1. orthorhombic MnFe₁₄Ga(001) [#65]: r2SCAN meta-GGA r²SCAN ΔE_ads(O) -1.22 eV
2. orthorhombic Ta₇PtB₈(001) [#59]: r2SCAN meta-GGA r²SCAN ΔE_ads(O) 0.41 eV, ΔE_OH* (r2SCAN) 0.01 eV, difference in adsorption energy (O minus OH) at the r2SCAN level 0.40 eV
3. orthorhombic Sc₅PS₄ [#71]: r2SCAN meta-GGA r²SCAN ΔE_ads(O) -1.03 eV
4. tetragonal Mo₄SiB₄(001) [#115]: r2SCAN meta-GGA r²SCAN ΔE_ads(O) -0.30 eV
5. monoclinic Co₂Ni₄Pt₃(001) [#12], slab: large: r2SCAN meta-GGA r²SCAN ΔE_ads(O) 0.77 eV
6. orthorhombic PdPt₂Au₂(001) [#59], slab: large: r2SCAN meta-GGA r²SCAN ΔE_ads(O) 2.46 eV, ΔE_OOH* (r2SCAN) 4.29 eV, difference in adsorption energy (O minus OOH) at the r2SCAN level -1.82 eV
7. orthorhombic Co₂RhPt(001) [#63], slab: large: r2SCAN meta-GGA r²SCAN ΔE_ads(O) -0.01 eV
8. rhombohedral Ni₃Pd₂(0001) [#166]: r2SCAN meta-GGA r²SCAN ΔE_ads(O) 1.97 eV, ΔE_OOH* (r2SCAN) 3.95 eV, difference in adsorption energy (O minus OOH) at the r2SCAN level -1.98 eV
9. orthorhombic Fe₃Rh₂Ga(010) [#71], slab: large: r2SCAN meta-GGA r²SCAN ΔE_ads(O) -0.96 eV
10. tetragonal Fe₄Pd₄B(101) [#139]: r2SCAN meta-GGA r²SCAN ΔE_ads(O) -0.55 eV
11. monoclinic Co₅Pt₄(201) [#12], slab: large: r2SCAN meta-GGA r²SCAN ΔE_ads(O) -0.35 eV
12. orthorhombic Os₃Ir₇Al₁₁(100) [#65], slab: large: r2SCAN meta-GGA r²SCAN ΔE_ads(O) -0.98 eV